DFT results

Within LAK ΔSCF on r²SCAN geometries, a Zn atom (neighbours O at 1.96, 1.96, 2.00, 2.14 and 2.34 Å; nearest metal Ga at 2.80 Å; 3.02 Å from the defect) at interstitial H (charge +1; as a hydroxyl; nearest metals Zn at 2.4 Å, In at 2.7 Å, Zn at 2.9 Å, Ga at 3.0 Å and Zn at 3.0 Å) in amorphous InGaZnO4 quenched at 3 K/ps (remark: not checked against measurements; a learned potential made the glass; includes a lasting rearrangement of the glass; without the cell's charged background, about 0.2 eV higher per unit of positive charge) is found to have a Zn 2p XPS binding energy shift vs. the mean over Zn atoms in the defect-free film of -0.18 eV.

Within r²SCAN ΔSCF, a Ru atom occupying a Zn lattice site in zinc monoxide (ZnO) (charge +2, atom: Zn with 3 O at 1.90 to 1.91 Å, 5.3 Å from the defect) (remark: such values missed their lab check, which had only other elements) is found to have a ΔE_B(Zn 2p) relative to the perfect crystal of 1.41 eV, an initial-state contribution to the Zn 2p core-level shift relative to the perfect crystal of 1.56 eV and a core-hole screening component of the zinc 2p XPS chemical shift vs. the defect-free crystal of -0.15 eV.